DFT results

Q: What does r2SCAN give for AsNi2Sc5 in I4/mcm?
A: The mean Bader charge (Sc) is 1.33 e, the mean Bader charge (Ni) is -2.12 e and the mean Bader charge (As) is -2.19 e.

Task: estimate the r2SCAN result for LaMg2Zn4 in I4/mmm.
Answer: mean Bader charge (La) 1.35 e, mean Bader charge (Mg) 1.49 e and mean Bader charge (Zn) -1.08 e

Task: estimate the r2SCAN result for Cu4HfSc3 in R-3m.
Answer: mean Bader charge (Sc) 1.50 e, mean Bader charge (Hf) 1.34 e and mean Bader charge (Cu) -1.46 e

Task: estimate the r²SCAN+U result for CsF6FeSc in C2.
Answer: mean Bader charge (Cs) 0.95 e, mean Bader charge (Fe) 1.60 e, mean Bader charge (Sc) 2.24 e and mean Bader charge (F) -0.80 e

Task: estimate the r2SCAN result for BaAcMnN4 in P21/m.
Answer: mean Bader charge (Ba) 1.51 e, mean Bader charge (Mn) 1.56 e, mean Bader charge (Ac) 2.11 e and mean Bader charge (N) -1.30 e

Q: What does r2SCAN give for GeRhV in Pnma?
A: The mean Bader charge (V) is 1.13 e, the mean Bader charge (Rh) is -0.89 e and the mean Bader charge (Ge) is -0.24 e.

Q: What does r2SCAN give for InNb2Ta3 in C2/m?
A: The mean Bader charge (Ta) is 0.06 e, the mean Bader charge (Nb) is 0.17 e and the mean Bader charge (In) is -0.54 e.

Q: What does r2SCAN give for Rb2AcReN4 in Pmn21?
A: The mean Bader charge (Rb) is 0.80 e, the mean Bader charge (Ac) is 2.12 e, the mean Bader charge (Re) is 2.21 e and the mean Bader charge (N) is -1.48 e.

Q: What does r2SCAN give for Al2TiV3 in P4/nmm?
A: The mean Bader charge (Ti) is 0.84 e, the mean Bader charge (V) is -0.01 e and the mean Bader charge (Al) is -0.41 e.

Task: estimate the r²SCAN+U result for CoO4Ta in P2/c.
Answer: mean Bader charge (Co) 1.60 e, mean Bader charge (Ta) 3.03 e and mean Bader charge (O) -1.16 e

Task: estimate the r2SCAN result for FeMo3Ta4 in Pmmm.
Answer: mean Bader charge (Ta) 0.64 e, mean Bader charge (Mo) -0.60 e and mean Bader charge (Fe) -0.76 e

Q: What does r2SCAN give for TaRh6Pt5 in Cmmm?
A: The mean Bader charge (Ta) is 1.73 e, the mean Bader charge (Rh) is -0.01 e and the mean Bader charge (Pt) is -0.34 e.

Q: What does r2SCAN give for BiPt2Te in P-6m2?
A: The mean Bader charge (Pt) is -0.55 e, the mean Bader charge (Bi) is 0.83 e and the mean Bader charge (Te) is 0.27 e.

Q: What does r2SCAN give for Ca3Al3N5 in P-1?
A: The mean Bader charge (Ca) is 1.47 e, the mean Bader charge (Al) is 2.46 e and the mean Bader charge (N) is -2.36 e.

Q: What does r2SCAN give for MnPt5 in P-62m?
A: The mean Bader charge (Mn) is 1.11 e and the mean Bader charge (Pt) is -0.22 e.

Task: estimate the r2SCAN result for orthorhombic LiO5PTi.
Answer: mean Bader charge (Li) 0.91 e, mean Bader charge (Ti) 2.37 e, mean Bader charge (P) 3.90 e and mean Bader charge (O) -1.44 e